DFT results

Task: estimate the MEAM (force field) result for the tetragonal NiCoFe2 (100) surface (I-4m2) (slab thickness = 7.0 Å).
Answer: surface energy 2.30 J/m²

Q: What does DFT (PBEsol) give for a 2D sheet of Hf3SeS5?
A: The computed band gap is 0.97 eV.

Q: What does PET-OMat-S+D3(BJ) (machine-learned potential) give for a 2D sheet of monoclinic Sn2HfSe6 (C2/m) (thickness of 2 layers)?
A: The cleavage energy is 0.39 J/m².

Q: What does PBEsol+D3(BJ) give for the (100) surface of B2Te5 (I4/m) (11.5 Å film) (remark: doubtful: it includes the strain energy of another functional's geometry)?
A: The surface energy is 0.56 J/m².

Q: What does DFT (PBE) give for Sr2H2BrCl (P4mm)?
A: The mean electronic relative permittivity is 3.658, the long-wavelength refractive index (mean over directions) is 1.913 and the birefringence (extraordinary less ordinary index) is -0.007.

Q: What does PET-MAD-S 1.6 (machine-learned potential) give for trigonal BiCs3As2F18 (P-3)?
A: The volume is 17.7 Å³ per atom.

Task: estimate the PW91 result for Nb substituting for Hf (site 2 of 2) in Hf3TiC4 (Cmmm) (8.33% Nb).
Answer: density of states within about 0.4 eV of the Fermi level 0.166 states/eV per atom

Q: What does MACE-MPA-0 (machine-learned potential) give for a neutral Sn vacancy in SnGe3 (P63mc) (32-atom cell, Sn-rich)?
A: The defect formation energy is 1.71 eV.

Task: estimate the PET-OMat-S (machine-learned potential) result for orthorhombic W3GeSi5 (Fmm2) (remark: without LO-TO splitting).
Answer: top optical phonon 415 cm⁻¹

Q: What does vdW-DF-C09 give for a 2D sheet of monoclinic MoNbS4 (C2/m) (thickness of 2 layers)?
A: The density of states within about 0.2 eV of the Fermi level is 0.506 states/eV per atom.

Q: What does HSE06 hybrid DFT give for rhombohedral Ti2Si3C5 (R3m)?
A: The computed widest gap near the Fermi level is 1.703 eV and the computed gap between filled and empty levels is 1.703 eV.

Q: What does DFT (PBEsol) give for tetragonal ordered HgS0.25Te0.75 (I-42m)?
A: The computed gap between filled and empty levels is 0.024 eV.

Task: estimate the PBE+D3(BJ) result for a 2D sheet of rhombohedral GaInSSe (R3m) (thickness of 2 layers) (remark: doubtful).
Answer: ionization potential 5.82 eV

Task: estimate the RPBE result for monoclinic Ga2ZnNa6 (C2/m).
Answer: density of states within about 0.4 eV of the Fermi level 0.428 states/eV per atom

Q: What does DFT (PBEsol) give for neutral interstitial Li (Li_i) in orthorhombic Ga2Al2PSb3 (Amm2) (32 atoms per supercell, pure elements as reference)?
A: The defect formation energy is -0.23 eV.

Task: estimate the DFT (PBE) result for a neutral Zr-on-Ti antisite (Zr_Ti) (site 2 of 3) in monoclinic ordered Zr0.25Ti0.75Si (Pm) (32 atoms per supercell, pure elements as reference).
Answer: defect formation energy -0.09 eV

Task: estimate the PBE+D4 result for rocksalt baria.
Answer: computed smallest direct gap 2.110 eV
Measurements on it find a smallest direct gap of 3.98 eV (NaCl type, single crystal, 2 K, direct gap at X point).

Q: What does PET-OMat-S+D3(BJ) (machine-learned potential) give for a 2D sheet of monoclinic SnSSe (C2/m) (1 layer thick)?
A: The cleavage energy is 0.33 J/m².

Task: estimate the HSE06@PBE result for orthorhombic ordered Ge0.5Si0.5O2 (Pmn21).
Answer: computed smallest direct gap 4.861 eV

Q: What does r2SCAN meta-GGA give for Au substituting for Pt (Au_Pt) (next to 5 In and 3 Mg) in rhombohedral In3Pt2Mg (R3m) (1 out of 8)?
A: The density of states within about 0.4 eV of the Fermi level is 0.365 states/eV per atom.

Q: What does DFT (PBE) give for a neutral C vacancy defect (Vac_C) in tetragonal HfZrCN (P4/mmm) (32-atom supercell)?
A: The density of states within about 0.4 eV of the Fermi level is 0.245 states/eV per atom.

Q: What does r2SCAN meta-GGA give for monoclinic Hg3CdMg2Te6 (C2)?
A: The hole mass (harmonic mean over directions) is 0.179 m_e and the energy of mixing from MgHg2Te3 and MgCd2Te3 in the I-4m2 structure is 1.347 meV/atom.

Task: estimate the DFT-LDA result for the (110) surface of FeCoPtNi (P4mm) (3.7 Å film) (remark: doubtful).
Answer: surface energy 2.67 J/m²

Task: estimate the SevenNet-0 (machine-learned potential) result for Si3GeN4O2 (P1).
Answer: energy of formation -1.41 eV per atom